Simulation summary

orthorhombic Pd$_{2}$Sc$_{5}$As in Fmmm, neutral interstitial Sc (Sc$_{\mathrm{i}}$), 32-atom cell by vdW-DF-cx => density of electronic states g(E) within roughly 0.4 eV on either side of the Fermi level 1.006 states/eV per atom
rhombohedral Au$_{3}$Mg$_{4}$As in R$\bar{3}$m, Cd replacing Au (Cd$_{\mathrm{Au}}$) (14-fold site), 1 in 12 by SOGGA => density of electronic states g(E) within roughly 0.4 eV on either side of the Fermi level 0.283 states/eV per atom
rhombohedral GaZnAu$_{4}$Sc$_{2}$(11$\bar{2}$0) slab in R$\bar{3}$m, 4.6 Å film by HSE06 => work function Φ 4.09 eV
YNiGa2 in Cmcm by PBEsol => Debye temperature from elastic wave velocities 357.8 K
monoclinic Sn$_{2}$VNbS$_{6}$Se$_{2}$ in Cm by HSE06 (remark: doubtful: it includes the strain energy of another functional's geometry) => mixing energy relative to VSnS$_{3}$Se and NbSnS$_{3}$Se in the Ima2 structure -56.96 meV atom⁻¹
hexagonal Mn$_{2}$RbCsBr$_{6}$ in P$\bar{6}$m2 by r2SCAN (remark: not the ground state) => bulk elastic modulus 15 GPa
triclinic AlGaMgSe$_{3}$Te in P1 by r2SCAN => hole eff. mass (directional harmonic avg.) 0.989 m_e, polycrystalline shear modulus in the Voigt-Reuss-Hill approximation 20.12 GPa, E$_{VRH}$ 51.00 GPa, ν$_{VRH}$ 0.267, polycrystalline longitudinal sound velocity 3.875 km s⁻¹, shear sound speed (polycrystalline) 2.184 km s⁻¹
Pt3Pd2 in I4/mmm by N12 => density of electronic states g(E) within roughly 0.2 eV on either side of the Fermi level 1.962 states/eV per atom
ZrCu2Ga in P63/mmc, (10-10) surface, 3.6 Å film by LDA (remark: doubtful: it includes the strain energy of another functional's geometry) => surface formation energy 2.39 J m-2
monoclinic Cu$_{4}$Ni$_{3}$(100) slab in C2/m, 16.1 Å film by r2SCAN => net magnetization 0.22 μB per atom
cubic Bi$_{2}$Ni$_{3}$Se$_{2}$ in I2$_{1}$3, neutral Ni-site vacancy (V$_{\mathrm{Ni}}$), 28-atom cell, from the pure elements by PBEsol => formation energy 0.37 eV
monoclinic Sc$_{2}$Sb$_{2}$Se$_{3}$Te$_{3}$ in Cm by LDA => hole eff. mass (directional harmonic avg.) 0.242 m_e
CrRuO₄ in Cmmm by HSE06 (remark: doubtful) => net magnetization 0.20 μB per atom
cubic MoV$_{2}$Ti(110) slab in Fm$\bar{3}$m, 4.3 Å film by HSE06 (remark: doubtful: it includes the strain energy of another functional's geometry) => surface formation energy 2.39 J m-2
monoclinic VZrS$_{4}$(010) slab in Pc, 6.0 Å film by HSE06 => calculated band gap E$_{g}$ 1.81 eV
AlB2-type BaGa2 in P6/mmm, neutral H interstitial, 24-atom cell, Ba-rich by OFR2 (remark: doubtful: it includes the strain energy of another functional's geometry) => formation energy -0.33 eV
trigonal GaAl$_{2}$B$_{3}$N$_{6}$(10$\bar{1}$0) slab in P31m, 4.3 Å film by PBEsol => CBM depth below vacuum 3.18 eV
Y2PdAu3Ga4 in P-4m2, neutral Ga vacancy (site 3 of 3), 30-atom cell, from the pure elements by MS-B86bl (remark: doubtful: it includes the strain energy of another functional's geometry) => formation energy 1.63 eV
trigonal Cu$_{2}$IrMg$_{3}$ in P$\bar{3}$m1 by LDA => density of electronic states g(E) within roughly 0.4 eV on either side of the Fermi level 0.317 states/eV per atom
triclinic Au$_{5}$Ag in P$\bar{1}$ by LDA => density of electronic states g(E) within roughly 0.4 eV on either side of the Fermi level 0.263 states/eV per atom
Ta2Co6B in Fm-3m by TM => density of electronic states g(E) within roughly 0.4 eV on either side of the Fermi level 0.532 states/eV per atom, highest spin moment of any atom 0.208 Bohr magnetons
In2AlN2As in Imm2, (100) surface, 9.2 Å film by SOGGA (remark: doubtful: it includes the strain energy of another functional's geometry) => surface formation energy 0.98 J m-2
HfZrNb2N4 in P-1, S substituting for N (next to 1 Hf, 3 Nb and 2 Zr), 1 in 16 by r2SCAN => cell parameter a 3.208 angstrom, lattice parameter b 5.556 angstrom, c lattice constant 5.562 angstrom, relative change in mean atomic volume 3.129 %
Zn3PBrI2 in Pm, Ge substituting for P, 1 in 4 by r2SCAN => total spin moment per cell 1 Bohr magnetons, highest spin moment of any atom 0.189 Bohr magnetons